Relaxed structures from a DFT study of P on In's site near the interface of pseudomorphic In0.5Ga0.5As on InP(001)

They can include metastable forms and reference structures, such as a clean host or a free molecule. Learned potentials proposed many of the starting structures, and made any amorphous part.

A periodic cell (As112Ga48In143P81, charge +2), relaxed in HSE06:
384
Lattice="11.8138 11.8138 0 -11.8138 11.8138 0 0 0 35.5036" pbc="T T T"
As -1.534 1.571 0.747
As 1.534 4.339 0.748
As -7.439 7.477 0.742
As -1.536 7.476 0.744
As 4.369 7.474 0.747
As -4.371 10.245 0.744
As 1.531 10.245 0.742
As 7.441 10.246 0.747
As -7.442 13.382 0.748
As -1.537 13.379 0.742
As 4.371 13.383 0.743
As -4.374 16.15 0.747
As 1.535 16.152 0.743
As 7.443 16.156 0.742
As -1.535 19.289 0.747
As 1.537 22.061 0.747
In 0.001 0.002 2.18
Ga -2.954 2.958 2.229
Ga 2.953 2.954 2.231
In -5.906 5.909 2.179
In -0.002 5.909 2.18
In 5.905 5.906 2.18
Ga -8.857 8.861 2.229
Ga -2.954 8.861 2.23
Ga 2.949 8.861 2.229
Ga 8.86 8.861 2.23
In -5.906 11.813 2.18
In -0.002 11.813 2.179
In 5.905 11.816 2.179
Ga -2.954 14.764 2.229
Ga 2.953 14.768 2.228
In 0.001 17.72 2.179
As -1.599 4.457 3.677
As 4.308 4.454 3.677
As -4.31 7.361 3.676
As 1.593 7.362 3.677
As -7.501 10.36 3.677
As -1.598 10.36 3.676
As 4.307 10.362 3.673
As 10.216 10.362 3.673
As -10.216 13.268 3.677
As -4.309 13.264 3.677
As 1.596 13.267 3.672
As 7.502 13.27 3.673
As -1.597 16.266 3.673
As 4.31 16.269 3.672
As -4.311 19.173 3.673
As 1.599 19.173 3.673
In 0 2.956 5.119
In -5.904 8.861 5.124
In -0.004 8.861 5.124
In 5.905 8.861 5.115
In -5.908 14.765 5.119
In 0 14.766 5.119
In 5.905 14.769 5.119
In 0.001 20.674 5.115
Ga -2.955 5.91 5.166
Ga 2.951 5.908 5.162
Ga -8.859 11.814 5.162
Ga -2.953 11.811 5.166
Ga 2.951 11.815 5.161
Ga 8.859 11.816 5.158
Ga -2.954 17.72 5.158
Ga 2.954 17.72 5.161
As -4.326 4.423 6.615
As 1.582 4.423 6.617
As -1.589 7.396 6.623
As 4.321 7.394 6.611
As -10.229 10.327 6.611
As -4.319 10.326 6.623
As 1.582 10.331 6.615
As 7.489 10.33 6.608
As -7.49 13.298 6.617
As -1.582 13.298 6.615
As 4.32 13.302 6.614
As 10.228 13.301 6.611
As -4.322 16.235 6.611
As 1.586 16.234 6.613
As -1.583 19.205 6.608
As 4.323 19.204 6.615
In 0.001 0.002 8.071
Ga -2.955 2.954 8.078
Ga 2.953 2.954 8.081
In -5.909 5.907 8.084
In -0.003 5.909 8.083
In 5.905 5.906 8.071
Ga -8.86 8.859 8.078
Ga -2.954 8.861 8.1
Ga 2.952 8.862 8.078
Ga 8.86 8.861 8.071
In -5.905 11.813 8.083
In 0.001 11.815 8.084
In 5.905 11.815 8.073
Ga -2.953 14.768 8.078
Ga 2.953 14.768 8.085
In 0 17.721 8.073
As 10.222 10.339 9.544
As -4.316 19.197 9.544
As -1.597 4.43 9.555
As 4.317 4.433 9.552
As -4.322 7.377 9.57
As 1.591 7.387 9.554
As -7.499 10.334 9.554
As -1.586 10.345 9.57
As 4.314 10.341 9.551
As -10.225 13.288 9.552
As -4.311 13.291 9.555
As 1.593 13.29 9.562
As 7.495 13.29 9.55
As -1.589 16.245 9.55
As 4.313 16.246 9.562
As 1.592 19.194 9.551
In -0.003 2.954 11.013
Ga -2.957 5.896 11.031
Ga 2.952 5.909 11.013
In -5.918 8.858 11.03
In 0.01 8.864 11.03
In 5.906 8.859 11.004
Ga -8.859 11.813 11.012
Ga -2.951 11.826 11.031
Ga 2.957 11.812 11.024
Ga 8.861 11.814 11.006
In -5.905 14.767 11.013
In -0.002 14.769 11.02
In 5.908 14.766 11.02
Ga -2.955 17.721 11.006
Ga 2.949 17.723 11.025
In 0 20.676 11.004
As -4.324 4.417 12.515
As 1.583 4.438 12.486
As -1.585 7.377 12.491
As 4.323 7.383 12.488
As -10.231 10.339 12.487
As -4.323 10.345 12.491
As 1.601 10.345 12.514
As 7.489 10.346 12.481
As -7.49 13.283 12.486
As -1.584 13.305 12.515
As 4.325 13.284 12.501
As 10.224 13.28 12.49
As -4.318 16.255 12.49
As 1.581 16.251 12.501
As -1.583 19.19 12.481
As 4.305 19.19 12.514
Ga 2.953 2.954 13.921
Ga -2.954 8.861 13.933
Ga 8.86 8.861 13.907
Ga 2.953 14.768 13.943
In 0.012 0.01 13.958
In -0.002 5.905 13.969
In 5.894 5.897 13.958
Ga 2.973 8.854 13.959
In -5.905 11.816 13.969
In 0.003 11.818 13.982
In 5.912 11.809 13.974
Ga 8.865 14.741 13.961
Ga -2.959 14.795 13.962
In -0.006 17.726 13.975
In 5.903 17.717 13.982
Ga 2.933 20.681 13.958
As -1.599 4.407 15.428
As 4.306 4.406 15.422
As -4.31 7.406 15.423
As 1.593 7.405 15.428
As -7.501 10.317 15.428
As -1.598 10.316 15.423
As 10.224 10.305 15.408
As -10.213 13.315 15.422
As -4.309 13.315 15.429
As 1.602 13.316 15.439
As 4.304 16.219 15.439
As -4.318 19.231 15.408
As 4.345 10.319 15.466
As 7.504 13.262 15.478
As -1.599 16.273 15.478
As 1.561 19.217 15.466
In 0.013 2.966 16.901
Ga -2.952 5.914 16.863
Ga 2.935 5.891 16.854
In 5.913 8.806 16.942
In -5.9 8.861 16.912
In -0.008 8.861 16.912
Ga -8.842 11.831 16.854
Ga -2.956 11.807 16.864
Ga 2.955 11.812 16.88
Ga 8.937 11.786 16.888
In -5.921 14.755 16.901
In -0.006 14.765 16.922
In 5.912 14.77 16.922
Ga 2.951 17.724 16.88
Ga -3.031 17.751 16.889
In -0.008 20.728 16.943
As -4.374 4.531 18.348
As -1.538 7.295 18.35
As -4.37 10.426 18.35
As 1.525 10.432 18.349
As -1.534 13.19 18.348
As 4.381 19.103 18.349
As 1.53 4.523 18.36
As 4.334 7.295 18.354
As -10.242 10.426 18.354
As -7.438 13.199 18.36
As 4.401 13.177 18.358
As 10.275 13.225 18.355
As -4.369 16.31 18.355
As 1.504 16.359 18.358
As 7.557 10.281 18.519
As -1.651 19.254 18.521
In -2.96 2.984 19.91
In 2.953 2.954 19.903
In 5.925 5.932 19.885
In -8.825 8.859 19.912
In -2.954 8.861 19.909
In 2.917 8.864 19.912
P 8.86 8.862 19.933
In -2.948 14.738 19.911
In 2.953 14.768 19.914
In -0.019 23.602 19.886
In -5.901 5.913 19.96
In -0.011 5.913 19.953
In -5.897 11.808 19.953
In -0.007 11.809 19.96
In 5.904 11.801 20.014
In 0.002 17.734 20.014
P 7.546 7.576 21.238
P -1.64 21.958 21.238
P 1.438 1.463 21.387
P -1.473 4.414 21.408
P -4.434 7.407 21.407
P 1.459 7.404 21.41
P -7.367 10.318 21.41
P -1.474 10.314 21.407
P 4.405 10.318 21.409
P -4.435 13.308 21.408
P 1.469 13.312 21.401
P 7.371 13.331 21.4
P -1.464 16.204 21.4
P 4.438 16.223 21.401
P -7.345 16.258 21.387
P 1.502 19.217 21.408
In 2.956 5.911 22.85
In -8.864 11.811 22.849
In 8.791 11.793 22.838
In -2.884 17.741 22.839
In -0.002 2.948 22.886
In -2.956 5.912 22.868
In -5.898 8.86 22.906
In -0.009 8.862 22.906
In 5.932 8.928 22.872
In -2.952 11.809 22.868
In 2.934 11.827 22.883
In -5.905 14.773 22.886
In 0.012 14.755 22.915
In 5.894 14.779 22.915
In 2.972 17.708 22.883
In -0.024 20.605 22.873
P 1.487 4.432 24.331
P 4.475 7.383 24.294
P 10.326 13.236 24.296
P -7.395 13.29 24.332
P -4.42 16.299 24.295
P 1.431 22.153 24.293
P -4.425 4.438 24.351
P -1.484 7.376 24.354
P -4.424 10.346 24.354
P 1.477 10.343 24.354
P 7.391 10.343 24.374
P -1.482 13.284 24.351
P 4.422 13.285 24.357
P 1.484 16.25 24.357
P -1.486 19.192 24.374
P 4.429 19.193 24.354
In 2.953 2.954 25.819
In -5.905 5.907 25.837
In 0.005 5.901 25.817
In 5.915 5.917 25.819
In -2.954 8.861 25.831
In 2.979 8.86 25.799
In -5.912 11.82 25.817
In -0.002 11.814 25.837
In 5.895 11.826 25.848
In 11.804 11.805 25.819
In 8.86 14.743 25.8
In -2.953 14.792 25.8
In 2.953 14.768 25.843
In 0.012 17.709 25.849
In 2.927 20.675 25.799
In 8.86 8.861 25.862
P 1.47 1.472 27.277
P -1.474 4.411 27.27
P 4.436 4.436 27.277
P -4.431 7.384 27.296
P 1.495 7.382 27.268
P 7.379 7.381 27.305
P -7.403 10.34 27.268
P -1.476 10.337 27.296
P 4.432 10.33 27.296
P 10.341 10.341 27.305
P -4.434 13.31 27.269
P 1.474 13.29 27.301
P 7.389 13.29 27.296
P -1.483 16.245 27.296
P 4.432 16.245 27.301
P 1.474 19.205 27.296
In -0.001 2.949 28.765
In -2.949 5.895 28.759
In 2.958 5.908 28.765
In -5.92 8.865 28.757
In 0.012 8.856 28.757
In 5.905 8.861 28.785
In -8.865 11.814 28.765
In -2.959 11.826 28.759
In 2.952 11.811 28.777
In 8.859 11.816 28.786
In -5.907 14.773 28.765
In -0.004 14.767 28.777
In 5.91 14.769 28.777
In -2.953 17.72 28.786
In 2.954 17.724 28.777
In 0.001 20.674 28.785
P -1.479 1.486 30.244
P -4.42 4.423 30.239
P 1.483 4.422 30.229
P -7.389 7.397 30.239
P -1.475 7.385 30.222
P 4.423 7.388 30.243
P -10.33 10.334 30.243
P -4.433 10.337 30.222
P 1.482 10.325 30.239
P 7.389 10.33 30.248
P -7.391 13.3 30.229
P -1.488 13.298 30.24
P 4.427 13.296 30.24
P -4.429 16.236 30.244
P 1.479 16.24 30.24
P -1.483 19.205 30.248
In 0.001 0.002 31.705
In -2.952 2.955 31.74
In 2.953 2.954 31.731
In -5.905 5.91 31.696
In 0.002 5.905 31.692
In 5.905 5.906 31.705
In -8.86 8.863 31.74
In -2.954 8.861 31.714
In 2.952 8.859 31.74
In 8.86 8.861 31.747
In -5.909 11.816 31.692
In -0.003 11.812 31.696
In 5.905 11.815 31.706
In -2.956 14.767 31.74
In 2.953 14.768 31.735
In 0.001 17.72 31.706
P 4.433 4.449 33.191
P -1.468 4.454 33.189
P -4.432 7.367 33.181
P 1.469 7.36 33.189
P -7.376 10.362 33.189
P -1.476 10.354 33.181
P 4.434 10.357 33.193
P 10.344 10.36 33.195
P -10.341 13.272 33.191
P -4.44 13.268 33.189
P 1.469 13.268 33.186
P 7.379 13.271 33.193
P -1.473 16.264 33.193
P 4.437 16.267 33.186
P -4.438 19.175 33.195
P 1.472 19.178 33.193
In 0.001 2.956 34.646
In -5.904 8.862 34.641
In -0.004 8.86 34.641
In 5.905 8.86 34.649
In -5.909 14.766 34.646
In 0 14.765 34.645
In 5.906 14.77 34.645
In 0.001 20.675 34.649
In -2.953 5.911 34.687
In 2.951 5.906 34.693
In -8.859 11.816 34.693
In -2.955 11.811 34.687
In 2.95 11.814 34.691
In 8.86 11.816 34.696
In -2.954 17.72 34.696
In 2.956 17.721 34.691

A periodic cell (As112Ga48In143P81, charge +1, net moment 1 μB), relaxed in HSE06:
384
Lattice="11.8138 11.8138 0 -11.8138 11.8138 0 0 0 35.5036" pbc="T T T"
As -1.535 1.571 0.745
As 1.534 4.34 0.746
As -7.441 7.478 0.744
As -1.537 7.478 0.745
As 4.37 7.476 0.745
As -4.373 10.247 0.746
As 1.532 10.246 0.743
As 7.441 10.247 0.745
As -7.442 13.383 0.748
As -1.537 13.382 0.745
As 4.37 13.384 0.743
As -4.373 16.152 0.748
As 1.535 16.154 0.745
As 7.442 16.156 0.742
As -1.535 19.29 0.747
As 1.536 22.061 0.747
In 0 0.002 2.18
Ga -2.954 2.955 2.227
Ga 2.953 2.954 2.231
In -5.907 5.908 2.179
In -0.002 5.908 2.179
In 5.905 5.907 2.18
Ga -8.859 8.861 2.231
Ga -2.954 8.861 2.231
Ga 2.951 8.861 2.228
Ga 8.86 8.861 2.23
In -5.907 11.814 2.182
In -0.002 11.813 2.18
In 5.905 11.815 2.178
Ga -2.954 14.765 2.232
Ga 2.953 14.768 2.229
In 0 17.72 2.181
As -1.597 4.453 3.673
As 4.31 4.452 3.675
As -4.309 7.359 3.675
As 1.597 7.359 3.674
As -7.501 10.358 3.677
As -1.597 10.359 3.675
As 4.309 10.359 3.671
As 10.218 10.36 3.673
As -10.216 13.266 3.675
As -4.308 13.263 3.678
As 1.598 13.265 3.673
As 7.505 13.267 3.671
As -1.595 16.265 3.675
As 4.311 16.266 3.673
As -4.309 19.172 3.673
As 1.6 19.172 3.674
In 0 2.953 5.119
In -5.904 8.858 5.124
In 0 8.857 5.121
In 5.906 8.858 5.117
In -5.907 14.764 5.121
In 0.002 14.764 5.121
In 5.908 14.765 5.118
In 0.001 20.672 5.118
Ga -2.953 5.904 5.162
Ga 2.953 5.905 5.162
Ga -8.859 11.811 5.163
Ga -2.952 11.809 5.167
Ga 2.954 11.811 5.161
Ga 8.861 11.812 5.159
Ga -2.953 17.717 5.161
Ga 2.956 17.717 5.163
As -4.321 4.418 6.612
As 1.585 4.419 6.614
As -1.582 7.386 6.614
As 4.324 7.388 6.611
As -10.227 10.324 6.612
As -4.317 10.321 6.62
As 1.586 10.325 6.612
As 7.493 10.325 6.609
As -7.489 13.294 6.614
As -1.58 13.293 6.615
As 4.326 13.294 6.61
As 10.231 13.295 6.61
As -4.32 16.231 6.612
As 1.589 16.229 6.614
As -1.581 19.201 6.61
As 4.327 19.2 6.614
In -5.903 5.901 8.082
In 0.001 5.902 8.082
Ga -2.947 8.848 8.09
Ga 2.956 8.856 8.079
In -11.812 11.81 8.076
In -5.905 11.808 8.081
In 0.004 11.807 8.083
In 5.91 11.809 8.077
Ga -8.86 14.763 8.081
Ga -2.951 14.761 8.081
Ga 2.959 14.759 8.083
Ga 8.862 14.762 8.079
In -5.906 17.715 8.077
In 0.003 17.715 8.078
Ga -2.951 20.669 8.076
Ga 2.956 20.669 8.081
As 4.32 10.331 9.55
As 10.226 10.331 9.547
As 7.502 13.283 9.549
As -4.311 19.19 9.547
As -1.591 4.423 9.553
As 4.318 4.426 9.551
As -4.311 7.369 9.562
As 1.595 7.379 9.552
As -7.497 10.33 9.553
As -1.58 10.325 9.559
As -10.222 13.284 9.552
As -4.311 13.283 9.552
As 1.601 13.278 9.556
As -1.586 16.237 9.55
As 4.324 16.234 9.554
As 1.597 19.188 9.551
In 0 2.947 11.019
Ga -2.95 5.888 11.032
Ga 2.955 5.901 11.017
In -5.905 8.852 11.02
In 0.016 8.854 11.032
In 5.911 8.852 11.012
Ga -8.86 11.807 11.017
Ga -2.949 11.802 11.016
Ga 2.964 11.802 11.025
Ga 8.865 11.805 11.012
In -5.905 14.76 11.015
In 0.005 14.757 11.015
In 5.915 14.757 11.023
Ga -2.95 17.713 11.013
Ga 2.96 17.711 11.017
In 0.004 20.667 11.012
As -4.313 4.408 12.513
As 1.585 4.433 12.489
As -1.581 7.37 12.493
As 4.33 7.369 12.488
As -10.228 10.334 12.49
As -4.323 10.339 12.49
As 1.612 10.331 12.512
As 7.496 10.336 12.484
As -7.49 13.277 12.488
As -1.574 13.266 12.484
As 4.337 13.269 12.498
As 10.231 13.27 12.492
As -4.317 16.242 12.487
As 1.595 16.236 12.486
As -1.578 19.18 12.485
As 4.326 19.18 12.493
Ga -2.953 8.856 13.935
Ga -2.949 14.747 13.923
Ga -8.86 14.762 13.931
Ga 2.964 14.754 13.937
Ga -2.951 20.665 13.923
Ga 2.955 20.666 13.938
In 0.002 5.901 13.977
Ga 2.988 8.846 13.964
In -11.809 11.807 13.975
In -5.909 11.807 13.978
In 0.011 11.803 13.979
In 5.922 11.798 13.985
Ga 8.87 14.729 13.968
In -5.907 17.708 13.969
In 0.009 17.707 13.965
In 5.913 17.71 13.978
As -1.597 4.402 15.433
As 4.31 4.401 15.424
As -4.31 7.404 15.424
As 1.6 7.401 15.432
As -7.509 10.31 15.43
As -1.596 10.311 15.423
As 10.23 10.288 15.425
As -10.217 13.309 15.425
As -4.31 13.309 15.424
As 1.618 13.294 15.43
As -1.578 16.193 15.405
As 4.321 16.204 15.429
As -4.295 19.202 15.415
As 1.602 19.199 15.424
As 4.369 10.294 15.475
As 7.52 13.248 15.484
Ga -2.939 17.689 16.831
In 0.012 2.958 16.913
Ga -2.953 5.91 16.867
Ga 2.948 5.893 16.862
In -5.906 8.858 16.915
In -0.002 8.859 16.916
Ga -8.865 11.813 16.869
Ga -2.955 11.809 16.863
Ga 2.974 11.797 16.876
Ga 8.928 11.758 16.923
In 0.011 14.748 16.91
In -5.913 14.758 16.914
In 5.921 14.756 16.922
Ga 2.963 17.707 16.865
In 0.002 20.646 16.915
In 5.963 8.803 16.968
As -10.289 10.411 18.348
As -4.373 10.427 18.349
As -1.535 13.195 18.346
As -4.355 16.328 18.334
As 1.537 16.327 18.344
As 4.369 19.105 18.348
As -4.378 4.53 18.351
As 1.534 4.523 18.361
As -1.538 7.295 18.351
As 4.35 7.298 18.358
As 1.531 10.432 18.35
As -7.446 13.195 18.356
As 4.407 13.17 18.36
As 10.275 13.221 18.366
As -1.587 19.115 18.352
As 7.546 10.304 18.559
In -2.964 2.98 19.917
In 2.96 2.959 19.909
In 5.96 5.959 19.9
In -8.855 8.861 19.906
In -2.956 8.863 19.908
In 2.93 8.867 19.914
In 11.772 11.78 19.923
In -2.955 14.757 19.903
In 2.964 14.757 19.907
In -0.009 17.723 19.931
In -5.911 5.915 19.957
In -0.007 5.914 19.955
P 8.874 8.895 20
In -5.905 11.81 19.952
In -0.006 11.815 19.956
In 5.907 11.808 20.022
P 7.495 7.616 21.297
P 10.145 10.252 21.339
P 1.439 1.474 21.389
P -1.474 4.419 21.411
P -4.44 7.41 21.406
P 1.462 7.409 21.41
P -7.381 10.318 21.403
P -1.475 10.319 21.405
P 4.397 10.332 21.421
P -4.439 13.313 21.402
P 1.46 13.323 21.401
P 7.357 13.352 21.419
P -1.473 16.231 21.387
P 4.42 16.238 21.403
P -7.336 16.271 21.381
P 1.45 19.225 21.386
In 2.963 5.918 22.849
In -8.868 11.818 22.85
In -2.91 17.776 22.819
In -0.001 2.958 22.891
In -2.96 5.918 22.867
In -5.91 8.865 22.899
In -0.009 8.867 22.903
In 5.908 8.934 22.9
In -2.957 11.817 22.861
In 2.924 11.839 22.883
In 8.793 11.854 22.891
In -5.905 14.783 22.883
In -0.007 14.779 22.899
In 5.879 14.801 22.918
In 2.935 17.734 22.861
In -0.054 20.651 22.859
P 1.488 4.444 24.335
P 4.45 7.393 24.321
P -4.431 10.351 24.35
P -7.395 13.298 24.331
P -1.489 13.295 24.346
P 10.327 13.288 24.342
P -4.421 16.31 24.295
P 4.41 19.201 24.345
P 1.429 22.163 24.3
P -4.434 4.454 24.358
P -1.487 7.383 24.355
P 1.469 10.352 24.359
P 7.375 10.369 24.389
P 4.411 13.299 24.362
P 1.47 16.263 24.352
P -1.495 19.209 24.368
In -2.962 2.964 25.826
In 2.952 2.961 25.818
In -5.921 5.923 25.831
In 0.002 5.912 25.818
In 5.911 5.923 25.817
In -2.96 8.869 25.827
In 2.962 8.87 25.813
In -5.915 11.827 25.814
In -0.012 11.826 25.832
In 11.803 11.819 25.823
In -2.961 14.803 25.794
In 2.939 14.783 25.836
In -0.003 17.727 25.837
In 2.92 20.687 25.797
In 8.85 8.876 25.852
In 5.883 11.841 25.856
P 1.47 1.483 27.285
P -1.476 4.437 27.289
P 4.433 4.442 27.282
P -4.44 7.394 27.296
P 1.482 7.391 27.283
P 7.374 7.392 27.305
P -7.405 10.348 27.271
P -1.484 10.346 27.297
P 4.42 10.343 27.306
P 10.335 10.351 27.305
P -4.436 13.317 27.27
P 1.465 13.301 27.301
P 7.379 13.307 27.306
P -1.488 16.256 27.294
P 4.423 16.257 27.301
P 1.467 19.214 27.294
In -0.003 2.959 28.767
In -2.958 5.915 28.767
In 2.954 5.914 28.766
In -5.925 8.875 28.758
In 0.001 8.867 28.762
In 5.899 8.87 28.782
In -8.867 11.822 28.766
In -2.964 11.834 28.759
In 2.941 11.823 28.779
In 8.854 11.826 28.782
In -5.91 14.778 28.764
In -0.012 14.777 28.773
In 5.899 14.782 28.779
In -2.959 17.729 28.78
In 2.945 17.735 28.774
In -0.005 20.683 28.78
P -1.483 1.493 30.245
P -4.426 4.434 30.244
P 1.481 4.429 30.235
P -7.394 7.403 30.241
P -1.482 7.398 30.234
P 4.42 7.395 30.245
P -10.334 10.34 30.244
P -4.436 10.344 30.227
P 1.474 10.334 30.244
P 7.385 10.338 30.248
P -7.392 13.306 30.233
P -1.492 13.305 30.241
P 4.419 13.305 30.244
P -4.431 16.242 30.244
P 1.474 16.247 30.241
P -1.487 19.212 30.247
In -0.002 0.007 31.702
In -2.957 2.962 31.738
In 2.951 2.959 31.732
In -5.911 5.918 31.698
In -0.003 5.912 31.694
In 5.902 5.912 31.703
In -8.864 8.869 31.739
In -2.96 8.871 31.722
In 2.948 8.865 31.738
In 8.856 8.867 31.742
In -5.912 11.822 31.695
In -0.009 11.82 31.698
In 5.901 11.822 31.703
In -2.96 14.773 31.739
In 2.946 14.776 31.736
In -0.005 17.727 31.704
P -1.471 4.458 33.19
P 4.433 4.454 33.192
P -4.437 7.372 33.186
P 1.467 7.365 33.191
P -7.379 10.366 33.191
P -1.478 10.362 33.187
P 4.432 10.362 33.193
P 10.342 10.364 33.194
P -10.343 13.275 33.191
P -4.441 13.273 33.191
P 1.465 13.274 33.189
P 7.376 13.275 33.192
P -1.475 16.269 33.194
P 4.433 16.272 33.189
P -4.439 19.18 33.194
P 1.469 19.182 33.193
In -0.001 2.958 34.645
In -5.908 8.866 34.644
In -0.006 8.864 34.642
In 5.903 8.864 34.647
In -5.91 14.77 34.647
In -0.004 14.77 34.646
In 5.903 14.773 34.644
In -0.002 20.678 34.648
In -2.956 5.914 34.688
In 2.95 5.909 34.692
In -8.862 11.818 34.693
In -2.958 11.816 34.691
In 2.948 11.818 34.691
In 8.858 11.818 34.693
In -2.957 17.723 34.695
In 2.952 17.725 34.692
